PBEsol gives a (100) film of ScPd7Ge2 (about 8 Å thick (on the ordered crystal's own axes), with Ni for the outermost Pd) (remark: doubtful: the cells may differ in a second way, such as a distortion that only some of them made, so their differences needn't come from the stated change) an average DOS within approximately ±0.2 eV of the Fermi level of 0.572 states/eV per atom. r2SCAN gives BrO4Sb2Yb in P4/mmm a unit cell dimension a of 3.723 Å, a cell length c of 9.082 Å, a crystal density of 7.395 g/cc, a nearest-neighbor distance averaged over all atoms of 2.279 Å and an avg. distance from Br to its 20 NNs of 3.560 Å. r2SCAN gives a neutral Y vacancy in Mg8YZn4 in C2/m (52-atom cell) an average nearest-neighbor outward relaxation at the defect site of 0.018 Å and a displacement d_max of the most displaced host atom of 0.146 Å. PBEsol gives PbCdOCl2 in P21/c a θ_D from elastic constants of 170.1 K. r2SCAN gives a neutral magnesium-on-tantalum antisite defect (Mg_Ta) in Ir4Mg3Ta in P4/mmm (32-atom supercell) an average DOS within approximately ±0.4 eV of the Fermi level of 0.338 states/eV per atom. PET-OMAD-S (machine-learned potential) gives CuSb2Sn in I-42d a lowest zone-center optical phonon frequency (negative if imaginary) of 34.80 1/cm. HISS gives a substitutional copper impurity at the palladium site (Cu_Pd) in Al11LaPd in C2/m (on 1 of 4 sublattice sites) an average DOS within approximately ±0.4 eV of the Fermi level of 0.363 states/eV per atom. HSE06 gives Hf substituting for La in SrLa2O4 in Fd-3m (1 in 8) a calculated max. energy gap near E_F of 3.897 eV, a calculated energy gap between occupied and unoccupied states of 0.301 eV, a net spin magnetization integrated over the cell of 1 Bohr magnetons and a highest spin magnetic moment among all atomic sites of 0.034 Bohr magnetons.